| Compound | Space group | Case | Method | MLIP-BTE ⟨κ_lat⟩ at 300 K [W/(m·K)] | Phonon thermal conductivity in the direction of highest conductivity at 300 K from Boltzmann transport calculations with an ML potential [W/(m·K)] | Lattice thermal conductivity along the least conductive direction at 300 K (BTE, machine-learned potential) [W/(m·K)] | Ratio of κL along the most conductive direction to that along the least conductive at 300 K (Boltzmann transport, ML interatomic potential) | Average lattice thermal conductivity without isotope scattering at 300 K from the Boltzmann transport equation with a machine-learned interatomic potential [W/(m·K)] | Average fractional linewidth Γ/ω at T = 300 K from the phonon BTE with an ML potential [%] | experiment |
|---|---|---|---|---|---|---|---|---|---|---|
| Ir2Sm5O12 | I41/a | temperature: 300 | Boltzmann equation in PET-OMat, on a structure that the potential relaxed and DFT didn't | 0.89 | 0.91 | 0.85 | 1.07 | 0.89 | 6.16 | - |
| PtBaO3 | P63cm | temperature: 300 | Boltzmann equation in PET-MAD, on a structure that the potential relaxed and DFT didn't | 10.41 | 26.46 | 2.38 | 11.10 | 10.78 | 1.10 | - |
| HfO2 | I41/amd | temperature: 300 | Boltzmann equation in PET-MAD, on a structure that the potential relaxed and DFT didn't | 13.41 | 16.26 | 7.71 | 2.11 | 13.45 | 1.66 | HfO2 (phase not stated): thermal conductivity = 1.67 W/(m K) (311 K) |
| Mn2LaSr3AgO9 | P321 | temperature: 300 | Boltzmann equation in PET-OMat, on a structure that the potential relaxed and DFT didn't | 1.21 | 1.77 | 0.94 | 1.89 | 1.22 | 3.94 | - |
| VHfO4 | Pca21 | temperature: 300 | Boltzmann equation in PET-OMat, on a structure that the potential relaxed and DFT didn't | 3.20 | 3.98 | 2.79 | 1.43 | 3.20 | 2.10 | - |
| SrMg2Mo3O12 | R-3c | temperature: 300 | Boltzmann equation in PET-MAD, on a structure that the potential relaxed and DFT didn't | 1.14 | 1.14 | 1.14 | 1.01 | 1.15 | 7.27 | - |
| MgTiO3 | R-3 | temperature: 300 | Boltzmann equation in PET-MAD, on a structure that the potential relaxed and DFT didn't | 12.31 | 12.33 | 12.30 | 1.00 | 12.45 | 1.78 | thermal conductivity = 7.53 W/(m K) (commercial dielectric ceramic grade) |
| PtSe | P42/m | temperature: 300 | Boltzmann equation in PET-MAD, on a structure that the potential relaxed and DFT didn't | 20.88 | 22.16 | 18.31 | 1.21 | 21.27 | 0.31 | - |
| Cu2SnO3 | Cm | temperature: 300 | Boltzmann equation in PET-MAD, on a structure that the potential relaxed and DFT didn't | 2.67 | 4.20 | 1.54 | 2.73 | 2.68 | 3.13 | - |
| Zn2SiO4 | I-42d | temperature: 300 | Boltzmann equation in PET-MAD, on a structure that the potential relaxed and DFT didn't | 10.97 | 11.43 | 10.74 | 1.06 | 11.27 | 1.24 | - |
| CdBaTe2 | C2/c | temperature: 300 | Boltzmann equation in PET-MAD, on a structure that the potential relaxed and DFT didn't | 0.34 | 0.41 | 0.29 | 1.43 | 0.34 | 5.41 | - |
| TbBO3 | R-3c | temperature: 300 | Boltzmann equation in PET-OMat, on a structure that the potential relaxed and DFT didn't | 4.93 | 5.24 | 4.78 | 1.10 | 5.00 | 2.52 | - |